{"formula": "a-GaZnO (Ga:Zn = 5:1)", "case": "Ga atom (bonded to 5 O; 2.44 Å from the defect) at interstitial H (charge +1; as a hydroxyl; nearest metals Ga at 2.3 Å, Ga at 2.4 Å, Ga at 2.7 Å, Ga at 2.9 Å and Ga at 3.0 Å)", "xc": "r2SCAN", "remark": "such values missed their lab check; a learned potential made the glass", "NQCC C_Q for Ga-71 [MHz]": 9.1, "quadrupole asymmetry parameter η": 0.36}
{"formula": "CH3CH(CH2)CH3 adlayer on Al-terminated Ni2Al3(10-11)", "case": "1.21 nm² cell", "xc": "r2SCAN+rVV10//rev-vdW-DF2", "remark": "not checked against measurements; the surface itself rearranges; a forced packing, past saturation", "mean reaction energy per adsorbate for forming the adlayer from CH4(g) and H2(g), at 7.4 nm⁻² [eV]": 4.12}
{"formula": "near-interface H interstitial in GeO2/Ge(110)", "case": "5.6 Å into the amorphous GeO2 from interface 2, bonded to 1 O at charge +1, bonded to 1 O at charge -1", "xc": "TASK", "remark": "one site in one model; a metastable level in HSE06; its rebonding leaves an atom further out short of a bond; the H stays a proton, with its electrons on the stack's own atoms; the same calculation in HSE06 missed its lab check", "E_t − E_v (+1/0), Ge [eV]": 0.65, "E_t − E_v (0/-1), Ge [eV]": 0.35}
{"formula": "theta-aluminum oxide", "sg": "C2/m, monoclinic", "case": "Ga_Al–V_O complex, charge +1, spin 1/2, on the Al site with 4 O at a mean 1.77 Å and the O site with 3 Al at a mean 1.83 Å, about Cs symmetry, nucleus: Ga with 3 O at 1.83 to 1.87 Å, part of the defect and with the most spin", "xc": "r2SCAN on HSE06 geometries", "remark": "this charge is never the stable one", "C_Q(⁶⁹Ga) [MHz]": 14.7, "net spin within the atom's Voronoi cell [electrons]": 0.480}
{"formula": "wurtzite GaN", "sg": "P63mc", "case": "interstitial Mo, in the lowest form on its migration path", "xc": "HSE06", "remark": "not checked against measurements", "relaxation volume (charge state +3, electron reservoir at the VBM) [Å³]": 18.9, "relaxation volume in charge state +3 with the Fermi level at the conduction band minimum [Å³]": 37.2}
{"formula": "non-crystalline HfO2 with 6.7 surface OH per nm²", "case": "reaction O-H* + TaCl5 → O-TaCl4* + HCl (first ligand exchange), 1.19 nm² cell", "xc": "r2SCAN+rVV10", "remark": "not checked against measurements; one patch of a glass that a learned potential made", "energy of the separated products relative to the separated reactants [eV]": -2.08, "E(separated products, best site found) − E(separated reactants) [eV]": -2.20, "reaction energy from separated reactants to adsorbed products, before desorption [eV]": -2.69, "energy of desorption of the gaseous product [eV]": 0.61}
{"formula": "near-surface diffusion of F away from the bulk in Si/Ti-terminated Ti5Si3(0001)", "case": "the most weakly bound atom of an adsorbed layer of 10.4 F atoms/nm² (5 per cell), with the others left on the surface, from its most stable site 2.15 to 4.3 Å deep to that up to 2.15 Å deep", "xc": "RPBE on rescaled rev-vdW-DF2 geometries", "remark": "not checked against measurements", "energy barrier for the entire pathway, neglecting zero-point vibrational energy [eV]": 0.88}
{"formula": "aqueous conversion of [Fe(C3H2O4)3]³⁻ (octahedral, sextet, ligand bound by 6 carboxyl O) to [Fe(C3H2O4)3(H2O)]³⁻ (octahedral, sextet, ligand bound by 5 carboxyl O)", "case": "balanced by liquid water; ligand, in any protonation state: malonate", "xc": "LC-ωPBE-D3(BJ)/SMD//B3LYP-D4 with no outer waters", "remark": "not checked against measurements", "standard ΔG at 25 °C [kJ/mol]": 34.5}